Computed values

a-SiO₂ (4.1 OH/nm²), reaction RuCpEt(CO)2 → Ru(C5H5)Et(CO)* + CO (RuCpEt(CO)2 = dicarbonyl(cyclopentadienyl)(ethyl)ruthenium) at a full inhibitor layer of (dimethylamino)trimethylsilane (bound by SiMe3(NMe2) + H* → SiC3H9* + C2H7N; 2.8 per nm²), less one molecule per cell,, lateral cell area: 1.45 nm²
functional: r2SCAN+rVV10
remark: one patch of a glass that a learned potential made; the slab has a lower form
d(Ru–O) of the reacting pair at the TS: 2.75 Å
d(Ru–C) of the reacting pair at the TS: 2.64 Å

a-Al₂O₃ (7.2 OH/nm²), reaction [C2H3O2]* + Ru(tmm)(CO)3 → [C2H3O2]Ru(tmm)(CO)2* + CO (Ru(tmm)(CO)3 = tricarbonyl(trimethylenemethane)ruthenium) at a full inhibitor layer of acetic acid (bound by AcOH + OH* → C2H3O2* + H2O; 5.4 per nm²), less one molecule per cell,, lateral cell area: 1.11 nm²
functional: r2SCAN+rVV10
remark: an unconfirmed saddle; one patch of a glass that a learned potential made; the reference layer relaxed to a lower form; the slab has a lower form
d(Ru–O) of the reacting pair at the TS: 2.67 Å
d(Ru–C) of the reacting pair at the TS: 2.75 Å

a-Si₃N₄ with an areal density of 4.3 per nm² for NH₂ and 4.3 per nm² for NH, reaction [C4H7O2]* + Ru(tmm)(CO)3 → [C4H7O2]Ru(tmm)(CO)2* + CO (Ru(tmm)(CO)3 = tricarbonyl(trimethylenemethane)ruthenium) at a full inhibitor layer of butanoic acid (bound by nPrCOOH + NH2* → C4H7O2* + NH3; 4.3 per nm²), lateral cell area: 1.16 nm²
functional: r2SCAN+rVV10
remark: one patch of a glass that a learned potential made; the slab has a lower form
d(Ru–O) of the reacting pair at the TS: 2.71 Å
d(Ru–C) of the reacting pair at the TS: 2.94 Å

Cu₂O(100) with 5.6 bridging OH/nm² (model of native copper oxide), reaction [C2H5O]* + Ru(tmm)(CO)3 → [C2H5O]Ru(tmm)(CO)2* + CO (Ru(tmm)(CO)3 = tricarbonyl(trimethylenemethane)ruthenium) at a full inhibitor layer of ethanol (bound by EtOH + OH* → C2H5O* + H2O; 5.6 per nm²), less one molecule per cell,, lateral cell area: 1.43 nm²
functional: r2SCAN+rVV10
remark: a surface atom is drawn up, over an unknown barrier; an unconfirmed saddle
d(Ru–O) of the reacting pair at the TS: 2.38 Å
d(Ru–C) of the reacting pair at the TS: 2.52 Å

clean Ru(0001) surface, reaction RuO4 → RuO3* + O* at a full inhibitor layer of butyl(dimethylamino)dimethylsilane (bound by SiMe2(nBu)(NMe2) → SiC8H20N* + ½ H2; 1.9 per nm²), lateral cell area: 1.57 nm²
functional: r2SCAN+rVV10
remark: an unconfirmed saddle; the inhibitors move aside, over an unknown barrier
reacting Ru-O distance at the transition state (shorter of two): 2.01 Å
longer of the two reacting Ru-O distances at the TS: 2.30 Å